First-principles data

SrAu2ZnSn (space group I-4m2) | DFT-PBEsol | incompressibility: 73 GPa
rhombohedral ordered Sn0.5Ge2.5Pb (space group R3m) | PET-MAD-S 1.6 (machine-learned potential) | incompressibility: 42 GPa
monoclinic strontium calcium platinum silicide Sr2CaPt3Si6 (space group C2/m) | SevenNet-0 (machine-learned potential) | incompressibility: 93 GPa
cubic intermetallic Cu7Ga (space group Fm-3m) | HSE12s | incompressibility: 117 GPa
KCaScF6 (space group P-6) | PET-MAD-S 1.6 (machine-learned potential) | incompressibility: 92 GPa
orthorhombic intermetallic Mg2HfTiAg8 (space group Immm) | DFT-PBEsol | incompressibility: 112 GPa
monoclinic intermetallic Ta2Ru2PtCo3 (space group C2/m) | DFT-HSE06 | incompressibility: 287 GPa
Cu4AlGaS6 (space group Cm) | DFT-PBEsol | incompressibility: 91 GPa
BaMgTe2 (space group R-3m) | DFT-PBEsol | incompressibility: 40 GPa
tetragonal intermetallic CdMnSn (space group P4/nmm) | rVV10 (remark: not the ground state) | incompressibility: 56 GPa
tetragonal intermetallic NbPt4 (space group I4/m) | DFT-HSE06 | incompressibility: 273 GPa
rhombohedral cadmium zinc sulfide CdZn6S7 (space group R3m) | MACE-MPA-0 (machine-learned potential) | incompressibility: 67 GPa
hexagonal ordered Zr0.5Hf0.5N (space group P-6m2) | DFT-PBEsol | incompressibility: 275 GPa
TlVF6 (space group R-3m) | DFT-PBEsol | incompressibility: 18 GPa
hexagonal magnesium lead sulfide MgPbS2 (space group P6_3mc) | DFT (LDA) | incompressibility: 51 GPa
Al2CTe (space group I-42d) | DFT-PBEsol | incompressibility: 94 GPa
monoclinic GaIn2Cd3As3S3 (space group Cm) | MACE-MPA-0 (machine-learned potential) | incompressibility: 54 GPa
trigonal nickel niobium telluride NiNbTe (space group P3m1) | BEEF-vdW | incompressibility: 102 GPa
trigonal intermetallic SrMgAu2In2 (space group P-3m1) | SevenNet-0 (machine-learned potential) | incompressibility: 50 GPa
PdAuZn (space group I4mm) | DFT-HSE06 | incompressibility: 140 GPa
ZrSi5N8 (space group R-3m) | PET-MAD-S 1.6+D3(BJ) (machine-learned potential) | incompressibility: 265 GPa
BaPdP (space group P63/mmc) | DFT-r2SCAN | incompressibility: 73 GPa
monoclinic scandium indium niobium oxide ScInNb2O8 (space group P2) | PET-OMAD-S (machine-learned potential) | incompressibility: 166 GPa
orthorhombic titanium iridium silicide Ti2IrSi2 (space group Immm) | DFT-PBEsol | incompressibility: 191 GPa